Compound; Space group; Case; Functional; Result
GeSi3O8; P3m1; -; HSE06@PBE; computed bandgap energy 6.71 eV
B2 CoAl; Pm-3m; -; MS2; "density of electronic states g(E) within roughly 0.2 eV on either side of the Fermi level 0.324 states/eV per atom; average electron speed at the Fermi level 3.018 10⁵ m/s"
Bi2Al4O9; Pbam; +1% biaxial strain in the (001) plane; DFT (PBEsol); "strain energy per atom 1.494 meV/atom; mean in-plane normal stress in the tension-positive convention 2.303 GPa"
RuTiSi4; R-3m; with the lattice vectors of RuCoSi4; DFT (PBEsol); "mean nearest-neighbor separation 2.330 angstrom; ⟨d⟩ from the Ti site to its 8 NNs 2.428 angstrom"